Calculated properties

Task: estimate the r2SCAN+rVV10 result for CaSnCl4 (space group C2/m) (+3.6% biaxial strain parallel to (100)).
Answer: mean atomic volume 29 Å³/atom

Q: What does vdW-DF-cx give for ZnInGaSe3Te (space group P1) (P1 order with 67% unlike pairs)?
A: The electron effective mass is 0.13 m_e.

Q: What does SevenNet-l3i5 (machine-learned potential) give for CsPbGeO3F (space group P-6m2)?
A: The E_f is -1.6 eV atom⁻¹.

Task: estimate the PET-OMat-S (machine-learned potential) result for RbTiBr3 (space group P63/mmc) (-2.4% biaxial strain parallel to (11-20)).
Answer: mean atomic volume 31 Å³/atom